Simulation summary

r2SCAN ΔSCF on r2SCAN+rVV10 geometries predicts that a surface Ge atom (bonded to 3 Ge, and to F of the adsorbate; 0.5 Å below the adsorbate-free surface's top heavy atom; one of 2 alike) beside reacted F2 (split into 2 × F (on Ge)) on pristine p(2×2)-reconstructed Ge(100) with buckled dimers (at a coverage of 0.78/nm²) (remark: a 3p hole stands in for the 3d one; other products may be lower) has a core-level Ge 3d5/2 binding energy (from the vacuum level of the adsorbate-free surface, calibrated to one measured line) of 34.33 eV, a core-level Ge 3d5/2 binding-energy shift (relative to the substrate's own line) of 0.53 eV, an initial-state part of the Ge 3d5/2 shift (relative to the substrate's own line) of 0.23 eV and a final-state (screening) part of the Ge 3d5/2 shift (relative to the substrate's own line) of 0.30 eV.